First-principles data

Formula; Symmetry; System; Method; Remark; Result
Sr2SeBr2; R-3m; sheet, 1 layer; r2SCAN; -; VBM depth below vacuum 7.01 eV
Ga8P7As; P3m1, trigonal; neutral vacant P site (Va_{P}) (site 6 of 7), periodic cell with 48 atoms; HLE16; doubtful; calculated maximum bandgap in the neighbourhood of the Fermi energy 0.383 eV
Mg4HfZr3Ni8; I4/mmm, tetragonal; -; PET-OMat-S (machine-learned potential); -; V/N 15.3 Å³/atom
Nb4AlB; P4/mcc, tetragonal; neutral vacant Nb site (Va_{Nb}), periodic cell with 24 atoms; HSE06; -; mean density of states in a window of roughly ±0.4 eV centred on E_F 0.498 states/eV per atom
Hf2IrSi2; Immm, orthorhombic; (100) facet, d_slab = 3.8 Å; r2SCAN; -; calculated band gap 0.00 eV
W3MoSe8; P-6m2, hexagonal; substitutional Sb on the Se site (Sb_{Se}) (site 4 of 4), 1 in every 24 substituted; rMS-RPBEl; -; "calculated maximum bandgap in the neighbourhood of the Fermi energy 0.778 eV; calculated ε(lowest unoccupied) − ε(highest occupied) 0.000 eV"
La2AsTe; R3m, rhombohedral; substitutional I on the Te site (I_{Te}), 1 in every 13 substituted; PBEsol; -; ΔE_sub 0.14 eV
Rb2LiRhBr6; P-3m1, trigonal; (11-20) facet, d_slab = 7.3 Å; r2SCAN; -; surface formation energy 0.16 J m-2